| crystal | case | theory | Cu–N distance to the 3 nearest N neighbors [angstrom] | harmonic copper–nitrogen stretch constant for the 3 closest nitrogen atoms [eV/Å²] | Cu–B distance to the 3 nearest B neighbors [angstrom] | harmonic copper–boron stretch constant for the 3 closest boron atoms [eV/Å²] |
|---|---|---|---|---|---|---|
| c-BN | copper interstitial, q = +1 | r²SCAN | 1.77 | 24.0 | 1.83 | 12.8 |